The reaction Mo(CO)6 → Mo(CO)5* + CO* at a full inhibitor layer of benzenethiol (bound by PhSH → C6H5* + S* + ½ H2; 2.0 per nm²) on bare W(110) (1.48 nm² cell) was studied in r²SCAN+rVV10, where its reacting Mo-C distance at the transition state equals 2.24 Å and its reacting C-W distance at the transition state equals 2.95 Å.